Relaxed structures from a DFT study of V on Al's site at the threading mixed (a+c) dislocation in AlN (P63mc)

They can include metastable forms and reference structures, such as a clean host or a free molecule. Learned potentials proposed many of the starting structures, and made any amorphous part.

The defect in the dipole's cell (Al335N336V, charge -2, net moment 2 μB), relaxed in r2SCAN:
672
Lattice="18.421 -18.8895 1.8583 18.7425 18.8895 -2.6399 0 0 9.9566" pbc="T T T"
N 16.708 11.743 -1.473
N 22.896 11.66 -1.549
Al 27.496 7.235 -1.398
N 19.832 11.698 -1.429
N 15.299 14.5 -1.371
Al 25.944 9.861 -1.27
N 18.463 14.417 -1.255
N 21.554 14.377 -1.288
Al 24.441 7.211 -1.073
Al 13.5 9.948 -1.143
Al 26.078 4.579 -1.029
Al 15.113 7.208 -0.992
Al 22.88 9.876 -0.999
Al 24.469 12.528 -1.023
N 17.3 17.146 -0.976
N 20.381 17.095 -0.985
Al 18.262 7.216 -0.878
Al 21.372 7.204 -0.903
Al 16.657 9.923 -0.939
Al 19.79 9.897 -0.89
Al 15.14 12.658 -0.936
Al 27.897 2.032 -0.755
Al 16.836 4.516 -0.788
Al 19.961 4.519 -0.757
Al 23.042 4.521 -0.829
Al 18.301 12.601 -0.798
Al 21.41 12.572 -0.827
Al 34.492 0.986 -0.659
Al 31.391 1.29 -0.661
Al 24.851 1.852 -0.654
Al 18.684 1.818 -0.565
Al 21.773 1.819 -0.586
Al 16.949 15.332 -0.61
Al 20.065 15.283 -0.584
Al 29.58 -0.484 -0.5
Al 23.595 -0.878 -0.362
Al 26.669 -0.8 -0.365
N 31.963 4.754 -0.405
Al 18.895 18.008 -0.285
Al 25.462 -3.561 -0.087
Al 9.445 0.482 -0.107
Al 33.404 3.724 -0.135
N 30.382 -4.289 -0.01
Al 6.552 0.778 0.042
N 7.093 4.425 -0.017
Al 28.651 -3.45 0.134
Al 3.494 0.865 0.054
Al 27.193 -6.239 0.203
Al 13.168 -3.683 0.225
N 28.951 4.677 0.333
N 8.837 7.109 0.308
Al 5.432 3.538 0.383
N 10.372 4.28 0.475
N 27.438 7.259 0.479
N 10.41 9.923 0.47
Al 30.358 -6.122 0.559
N 8.729 -4.648 0.632
Al 8.619 3.435 0.593
V 30.568 3.592 0.577
N 25.895 9.885 0.615
Al 11.762 -6.368 0.69
Al 7.196 6.212 0.703
N 11.968 7.122 0.661
N 7.174 -7.271 0.787
N 26.05 4.556 0.849
N 24.414 7.211 0.813
N 13.523 9.949 0.774
N 32.636 -1.598 0.905
Al 29.029 6.393 0.888
N 15.129 7.196 0.921
N 22.851 9.89 0.893
N 24.413 12.564 0.865
Al 10.257 -9.021 0.971
Al 10.284 -3.847 1.024
N 13.683 4.415 0.972
Al 10.363 6.124 1.045
N 18.271 7.209 1.026
N 21.367 7.201 0.993
Al 27.473 9.009 1.04
N 16.666 9.925 0.969
N 19.78 9.904 1.009
N 15.158 12.669 0.974
Al 32.233 -3.409 1.099
N 27.94 1.953 1.126
N 16.857 4.495 1.12
N 19.976 4.505 1.143
N 23.045 4.506 1.064
N 18.287 12.618 1.104
N 21.373 12.596 1.07
Al 8.75 -6.402 1.196
N 5.824 -4.57 1.158
N 34.525 1.02 1.245
N 24.872 1.82 1.244
Al 11.94 8.976 1.205
N 31.478 1.324 1.257
N 12.52 1.612 1.34
N 15.613 1.759 1.325
N 18.706 1.799 1.338
N 21.793 1.8 1.315
Al 25.991 6.345 1.313
N 20.013 15.316 1.317
N 16.908 15.352 1.295
N 29.553 -0.524 1.366
Al 27.647 3.757 1.394
Al 13.557 6.259 1.426
Al 24.414 8.986 1.374
Al 13.519 11.788 1.368
N 7.774 -1.95 1.468
N 20.528 -0.91 1.549
N 23.61 -0.903 1.538
N 26.671 -0.839 1.527
Al 15.078 9.025 1.467
Al 22.916 11.656 1.54
N 4.715 -1.834 1.592
N 11.286 -1.342 1.611
N 17.439 -0.921 1.582
Al 34.257 -0.802 1.593
Al 12.171 3.432 1.555
Al 16.716 6.314 1.606
Al 19.842 6.311 1.644
Al 22.934 6.305 1.554
Al 18.224 9.014 1.587
Al 21.337 8.991 1.558
Al 16.694 11.727 1.596
N 18.848 18.047 1.613
N 22.325 -14.385 1.707
N 19.216 -14.34 1.716
Al 7.393 -3.736 1.717
N 14.34 -1.002 1.651
N 9.429 0.55 1.749
Al 15.324 3.578 1.728
Al 24.623 3.631 1.656
N 33.377 3.765 1.75
Al 19.831 11.688 1.65
Al 15.262 14.455 1.691
N 19.248 -3.615 1.766
N 22.349 -3.619 1.752
N 25.483 -3.592 1.821
Al 31.312 -0.51 1.761
Al 18.453 3.612 1.788
Al 21.554 3.61 1.767
Al 18.44 14.392 1.819
Al 21.542 14.357 1.796
Al 18.84 -17.983 1.934
N 16.18 -14.276 1.858
N 20.933 -11.684 1.87
N 24.079 -11.729 1.934
N 22.55 -9.016 1.942
N 20.942 -6.316 1.886
N 24.069 -6.318 1.931
N 16.175 -3.637 1.869
N 6.563 0.825 1.936
Al 26.49 1.001 1.892
N 17.837 -11.645 1.96
N 19.432 -8.991 1.959
N 17.846 -6.308 1.964
Al 4.395 -3.643 1.972
N 28.673 -3.473 2.032
Al 14.132 0.826 2.027
N 3.513 0.896 1.953
Al 17.2 0.894 2.004
Al 20.287 0.905 1.991
Al 23.381 0.918 1.957
Al 29.621 1.469 1.961
Al 33.061 1.982 2.012
N 16.347 -8.977 2.123
N 25.697 -9.021 2.068
N 27.221 -6.257 2.113
N 13.147 -3.768 2.094
Al 17.277 17.118 2.097
Al 20.354 17.07 2.092
Al 20.734 -15.298 2.206
N 14.771 -11.596 2.22
N 14.782 -6.344 2.182
Al 19.017 -1.804 2.222
Al 22.107 -1.8 2.202
Al 25.204 -1.759 2.218
Al 28.304 -1.617 2.214
Al 11.182 0.517 2.185
Al 17.668 -15.263 2.279
Al 15.936 -1.829 2.294
Al 9.427 -1.376 2.285
Al 6.33 -1.013 2.273
Al 3.235 -0.926 2.326
N 5.453 3.579 2.291
Al 19.37 -12.583 2.442
Al 22.473 -12.616 2.423
N 13.271 -8.98 2.434
Al 20.817 -4.506 2.39
Al 23.941 -4.494 2.418
Al 12.86 -1.981 2.412
Al 20.982 -9.902 2.513
Al 19.404 -7.2 2.529
Al 22.508 -7.209 2.505
N 30.408 -6.133 2.481
Al 17.738 -4.507 2.461
N 8.634 3.46 2.484
N 30.303 3.579 2.504
Al 16.306 -12.543 2.613
N 11.72 -11.587 2.649
Al 17.897 -9.883 2.611
Al 24.106 -9.926 2.563
Al 25.651 -7.19 2.615
N 11.72 -6.37 2.563
Al 27.123 -4.405 2.569
Al 8.196 1.612 2.645
Al 5.112 1.745 2.65
N 7.223 6.237 2.612
Al 16.343 -7.204 2.691
Al 14.711 -4.554 2.655
Al 2.029 1.8 2.651
Al 31.854 4.551 2.699
Al 27.248 -9.941 2.76
N 10.16 -3.696 2.8
N 28.949 6.344 2.774
Al 14.84 -9.862 2.864
N 10.203 -8.997 2.851
Al 28.802 -7.114 2.876
N 27.418 8.97 2.925
Al 13.281 -12.499 3.008
Al 13.297 -7.222 3.001
N 32.17 -3.445 2.976
Al 7.099 4.384 3.049
N 10.419 6.135 2.968
N 8.686 -6.367 3.073
Al 11.71 -4.595 3.114
Al 30.426 -4.292 3.076
N 11.975 8.967 3.122
N 25.922 6.307 3.202
Al 11.787 -9.857 3.253
N 27.494 3.653 3.27
N 13.586 6.247 3.336
N 24.368 8.965 3.264
N 13.545 11.795 3.285
Al 10.263 -7.25 3.445
N 12.14 3.453 3.44
N 22.886 6.28 3.449
Al 8.808 7.094 3.369
N 15.095 9.023 3.377
N 22.894 11.658 3.429
N 34.223 -0.771 3.487
N 24.541 3.586 3.548
Al 29.067 4.595 3.454
N 16.712 6.302 3.512
N 19.816 6.295 3.544
N 18.221 9.013 3.491
N 21.313 8.984 3.455
Al 10.382 9.918 3.531
N 16.707 11.745 3.506
N 19.831 11.699 3.55
N 7.279 -3.654 3.581
N 31.289 -0.55 3.635
N 15.303 3.56 3.634
Al 10.419 4.301 3.565
Al 27.486 7.226 3.571
N 15.297 14.505 3.608
N 18.419 3.588 3.692
N 21.5 3.578 3.666
Al 11.949 7.129 3.72
Al 25.94 9.851 3.71
N 18.462 14.419 3.724
N 21.554 14.377 3.691
N 18.861 -17.953 3.836
Al 8.83 -4.628 3.753
N 26.42 0.939 3.796
N 29.52 1.291 3.84
Al 13.5 9.948 3.835
Al 7.225 -7.255 3.889
N 4.32 -3.6 3.864
N 14.112 0.792 3.919
N 17.168 0.863 3.903
N 20.244 0.871 3.891
N 23.326 0.875 3.858
N 33.029 2.034 3.897
Al 26.059 4.576 3.946
Al 24.436 7.208 3.905
Al 32.635 -1.654 3.977
Al 13.654 4.45 4.032
Al 15.112 7.206 3.986
Al 16.656 9.924 4.039
Al 22.879 9.875 3.979
Al 24.469 12.524 3.952
Al 15.139 12.66 4.043
N 20.38 17.096 3.994
N 17.298 17.151 4.001
N 20.749 -15.269 4.109
N 18.981 -1.837 4.121
N 22.069 -1.835 4.103
N 25.166 -1.805 4.121
N 28.25 -1.7 4.113
N 9.311 -1.243 4.136
N 11.171 0.508 4.054
Al 23.035 4.519 4.15
Al 18.261 7.215 4.1
Al 21.369 7.204 4.075
Al 19.789 9.897 4.088
N 17.669 -15.231 4.177
N 15.904 -1.867 4.188
N 6.25 -0.954 4.173
N 3.171 -0.879 4.226
Al 27.883 2.019 4.222
Al 16.834 4.514 4.19
Al 19.959 4.518 4.221
Al 18.301 12.602 4.18
Al 21.409 12.572 4.152
N 19.372 -12.562 4.339
N 22.486 -12.59 4.326
Al 5.839 -4.591 4.258
N 20.79 -4.529 4.291
N 23.924 -4.518 4.326
N 12.857 -2.043 4.289
Al 34.487 0.981 4.326
Al 31.399 1.238 4.296
Al 24.848 1.848 4.32
N 20.979 -9.892 4.413
N 19.383 -7.208 4.425
N 22.501 -7.215 4.409
N 17.703 -4.536 4.355
Al 12.499 1.639 4.417
Al 15.591 1.785 4.404
Al 18.683 1.817 4.414
Al 21.772 1.818 4.392
Al 16.95 15.335 4.369
Al 20.066 15.284 4.394
N 16.297 -12.521 4.502
N 17.88 -9.875 4.504
N 24.117 -9.918 4.47
N 25.66 -7.203 4.528
N 14.664 -4.595 4.539
N 27.116 -4.446 4.486
Al 29.578 -0.51 4.471
N 8.134 1.701 4.534
N 1.982 1.844 4.55
N 5.065 1.798 4.548
Al 17.374 -17.042 4.559
N 16.305 -7.222 4.58
Al 7.729 -2.021 4.583
Al 20.507 -0.892 4.625
Al 23.592 -0.88 4.617
Al 26.665 -0.805 4.613
N 31.829 4.658 4.607
N 27.276 -9.948 4.676
Al 4.682 -1.866 4.676
Al 14.312 -0.972 4.718
Al 17.418 -0.9 4.657
Al 18.896 18.009 4.694
Al 19.239 -14.374 4.799
Al 22.343 -14.416 4.782
N 14.803 -9.882 4.752
N 28.833 -7.134 4.794
Al 19.231 -3.599 4.845
Al 22.329 -3.6 4.825
Al 11.174 -1.364 4.789
Al 33.386 3.712 4.824
N 13.228 -12.525 4.893
Al 20.942 -11.699 4.948
N 13.252 -7.271 4.885
Al 25.46 -3.563 4.891
Al 9.451 0.49 4.885
Al 16.192 -14.318 4.951
Al 17.859 -11.666 5.044
Al 24.073 -11.743 5.003
Al 19.437 -8.992 5.04
Al 22.543 -9.014 5.016
Al 17.845 -6.299 5.048
Al 20.932 -6.304 4.963
Al 24.05 -6.303 5.003
N 11.668 -4.737 4.962
N 30.379 -4.286 4.968
Al 16.168 -3.613 4.955
Al 6.556 0.785 5.019
Al 3.494 0.867 5.032
N 7.091 4.432 4.963
N 11.738 -9.893 5.136
Al 25.676 -9.021 5.135
Al 28.647 -3.453 5.111
Al 16.363 -8.989 5.211
Al 27.193 -6.24 5.181
Al 13.157 -3.707 5.212
Al 14.804 -11.658 5.312
N 10.201 -7.308 5.325
Al 14.792 -6.331 5.273
N 28.967 4.634 5.315
N 8.836 7.112 5.287
Al 5.43 3.541 5.362
N 27.432 7.247 5.449
N 10.41 9.924 5.448
Al 13.312 -9.01 5.532
Al 30.358 -6.121 5.536
N 10.373 4.287 5.457
N 8.718 -4.7 5.603
Al 8.617 3.437 5.575
N 11.968 7.125 5.639
N 25.897 9.881 5.595
Al 11.777 -11.642 5.75
Al 11.771 -6.417 5.687
Al 30.542 3.858 5.703
Al 7.195 6.215 5.682
N 7.171 -7.285 5.77
N 26.047 4.557 5.826
N 24.413 7.21 5.792
N 13.523 9.95 5.752
N 24.413 12.561 5.841
Al 10.292 -3.816 5.865
N 32.64 -1.588 5.886
N 13.689 4.428 5.948
Al 29.015 6.395 5.859
N 15.131 7.2 5.898
N 16.666 9.927 5.947
N 22.851 9.889 5.872
Al 10.254 -9.039 5.951
N 23.044 4.507 6.042
Al 10.362 6.13 6.025
N 18.271 7.21 6.004
N 21.366 7.201 5.971
Al 27.472 9.003 6.02
N 19.781 9.905 5.988
N 21.374 12.595 6.048
N 15.157 12.672 5.952
N 5.822 -4.575 6.137
Al 32.234 -3.403 6.082
N 27.928 1.946 6.103
N 16.858 4.498 6.098
N 19.976 4.506 6.122
N 18.288 12.618 6.083
Al 8.753 -6.422 6.179
N 34.5 1.027 6.229
N 31.42 1.38 6.194
N 24.871 1.821 6.22
Al 11.94 8.978 6.183
N 29.561 -0.556 6.337
N 12.519 1.64 6.312
N 15.615 1.767 6.306
N 18.707 1.801 6.316
N 21.793 1.801 6.293
Al 25.986 6.345 6.297
Al 13.519 11.789 6.346
N 20.016 15.315 6.295
N 16.91 15.353 6.273
Al 27.623 3.74 6.38
Al 13.56 6.265 6.403
Al 15.079 9.027 6.445
Al 24.413 8.986 6.353
N 17.328 -17.001 6.458
N 7.795 -1.97 6.461
N 20.532 -0.91 6.527
N 23.612 -0.902 6.517
N 26.675 -0.841 6.508
Al 12.173 3.45 6.519
Al 22.932 6.306 6.533
Al 21.336 8.991 6.537
Al 22.916 11.655 6.518
N 4.716 -1.836 6.575
N 14.379 -0.991 6.617
N 17.45 -0.92 6.559
Al 34.261 -0.799 6.579
Al 24.619 3.632 6.636
Al 16.716 6.316 6.584
Al 19.842 6.312 6.623
Al 18.224 9.015 6.566
Al 16.694 11.729 6.575
Al 19.831 11.688 6.628
N 18.853 18.045 6.592
N 22.321 -14.383 6.686
N 19.205 -14.34 6.695
Al 7.412 -3.76 6.684
N 19.249 -3.616 6.745
N 22.35 -3.619 6.73
N 11.382 -1.222 6.691
Al 31.321 -0.506 6.738
N 9.418 0.525 6.743
Al 15.323 3.583 6.705
Al 21.552 3.611 6.746
N 33.384 3.79 6.699
Al 15.261 14.46 6.67
N 16.149 -14.273 6.836
N 20.931 -11.684 6.848
N 16.178 -3.636 6.85
N 25.483 -3.593 6.799
Al 18.453 3.613 6.766
Al 18.441 14.392 6.797
Al 21.545 14.356 6.773
Al 18.836 -17.981 6.913
N 24.078 -11.727 6.912
N 17.832 -11.647 6.937
N 19.43 -8.992 6.937
N 22.549 -9.016 6.92
N 17.844 -6.31 6.943
N 20.941 -6.317 6.864
N 24.068 -6.319 6.909
N 6.554 0.822 6.907
N 3.509 0.896 6.93
Al 23.379 0.918 6.935
Al 26.478 0.996 6.878
Al 29.567 1.361 6.885
N 25.696 -9.021 7.046
Al 4.399 -3.645 6.951
N 28.671 -3.478 7.011
Al 14.125 0.83 6.991
Al 17.199 0.895 6.98
Al 20.287 0.905 6.968
Al 33.035 2.012 6.99
N 16.341 -8.983 7.101
N 27.22 -6.258 7.092
N 13.15 -3.746 7.082
Al 17.281 17.116 7.078
Al 20.36 17.069 7.07
Al 20.728 -15.297 7.184
N 14.763 -11.616 7.197
N 14.776 -6.342 7.159
Al 19.023 -1.804 7.2
Al 22.109 -1.8 7.18
Al 25.205 -1.761 7.197
Al 28.303 -1.63 7.203
Al 6.353 -1.02 7.236
Al 11.167 0.56 7.164
Al 17.653 -15.259 7.255
Al 15.952 -1.825 7.268
Al 9.555 -1.585 7.292
Al 3.238 -0.926 7.304
N 5.452 3.576 7.27
Al 19.368 -12.583 7.42
Al 22.472 -12.615 7.402
N 13.265 -8.98 7.417
Al 17.739 -4.508 7.438
Al 20.818 -4.506 7.368
Al 23.941 -4.494 7.397
Al 12.915 -1.949 7.379
Al 20.981 -9.902 7.491
Al 24.105 -9.925 7.541
Al 19.403 -7.2 7.507
Al 22.508 -7.209 7.484
N 30.408 -6.133 7.459
Al 27.121 -4.409 7.549
N 8.635 3.457 7.468
N 30.416 3.714 7.485
Al 16.309 -12.542 7.598
N 11.712 -11.6 7.624
Al 17.896 -9.883 7.589
Al 25.651 -7.19 7.593
N 11.713 -6.351 7.566
Al 14.708 -4.551 7.629
Al 8.192 1.598 7.606
Al 5.111 1.741 7.626
Al 2.026 1.8 7.628
N 7.223 6.236 7.592
Al 27.248 -9.94 7.738
Al 16.339 -7.205 7.666
N 10.13 -3.645 7.7
Al 31.973 4.635 7.745
N 28.956 6.367 7.735
Al 14.835 -9.866 7.842
N 10.202 -9.003 7.831
Al 28.802 -7.114 7.854
N 10.419 6.137 7.947
N 27.423 8.98 7.902
Al 13.281 -12.5 7.963
Al 13.293 -7.214 7.984
Al 11.677 -4.544 8.047
N 32.167 -3.437 7.956
Al 7.099 4.381 8.025
N 8.691 -6.36 8.061
Al 30.427 -4.293 8.057
N 11.975 8.967 8.101
Al 11.786 -9.864 8.234
N 27.522 3.667 8.237
N 25.932 6.312 8.183
N 24.373 8.97 8.242
N 13.588 6.252 8.315
Al 8.808 7.094 8.347
N 13.545 11.794 8.264
Al 10.261 -7.253 8.423
N 12.147 3.468 8.413
Al 29.09 4.632 8.443
N 22.891 6.282 8.427
N 15.096 9.024 8.356
N 21.315 8.984 8.433
N 34.23 -0.77 8.469
N 24.553 3.591 8.526
Al 10.418 4.3 8.539
N 16.713 6.304 8.49
N 19.818 6.296 8.523
N 18.222 9.013 8.469
Al 10.382 9.918 8.51
N 7.287 -3.665 8.559
N 31.303 -0.512 8.606
N 15.303 3.566 8.613
N 21.505 3.58 8.644
Al 8.855 -4.612 8.72
N 18.421 3.589 8.67
Al 11.949 7.13 8.699
N 18.853 -17.952 8.814
N 4.324 -3.602 8.843
N 23.328 0.878 8.836
N 26.423 0.949 8.778
N 29.504 1.286 8.757
Al 7.226 -7.255 8.863
N 14.106 0.802 8.89
N 17.168 0.864 8.88
N 20.244 0.872 8.869
N 33.044 2.046 8.866
Al 32.633 -1.636 8.962
N 11.148 0.594 9.044
Al 13.656 4.458 9.01
N 20.748 -15.269 9.086
N 17.669 -15.229 9.15
N 18.984 -1.835 9.1
N 22.072 -1.833 9.082
N 25.17 -1.802 9.098
N 28.261 -1.696 9.097
N 6.276 -0.958 9.14
Al 5.843 -4.594 9.232
N 15.911 -1.862 9.168
N 9.426 -1.362 9.194
N 3.18 -0.881 9.204
N 19.373 -12.56 9.317
N 22.486 -12.59 9.305
N 17.703 -4.533 9.333
N 20.791 -4.527 9.269
N 23.926 -4.517 9.304
N 12.887 -2.015 9.262
N 20.98 -9.892 9.391
N 24.117 -9.918 9.449
N 19.384 -7.206 9.404
N 22.502 -7.215 9.388
Al 12.511 1.683 9.389
Al 15.592 1.79 9.376
Al 17.366 -17.039 9.538
N 16.301 -12.512 9.484
N 17.882 -9.871 9.482
N 25.661 -7.202 9.507
N 14.659 -4.587 9.514
N 27.118 -4.444 9.465
Al 7.743 -2.033 9.544
N 8.125 1.673 9.497
N 1.986 1.842 9.527
N 5.065 1.792 9.527
N 16.305 -7.214 9.556
Al 4.695 -1.867 9.646
Al 17.424 -0.897 9.637
Al 20.509 -0.891 9.604
N 14.805 -9.857 9.726
N 27.275 -9.947 9.655
Al 11.285 -1.196 9.68
Al 14.337 -0.955 9.704
Al 19.241 -14.373 9.777
Al 22.343 -14.416 9.759
N 13.247 -12.48 9.83
N 28.833 -7.134 9.772
Al 19.233 -3.597 9.823
Al 22.33 -3.599 9.804
Al 16.205 -14.313 9.931
Al 20.943 -11.699 9.927
N 13.242 -7.237 9.865
Al 20.933 -6.303 9.942
N 11.606 -4.625 9.931
Al 16.17 -3.61 9.932
Al 17.864 -11.661 10.026
Al 24.073 -11.743 9.981
Al 19.439 -8.99 10.018
Al 22.543 -9.014 9.994
Al 17.847 -6.296 10.026
Al 24.051 -6.302 9.982
N 11.74 -9.877 10.113
Al 25.676 -9.021 10.113
Al 16.367 -8.978 10.19
Al 14.814 -11.63 10.294
N 10.201 -7.281 10.299
Al 14.797 -6.321 10.254
Al 13.31 -8.988 10.509
Al 11.791 -11.63 10.73
N 17.338 -17.001 11.433
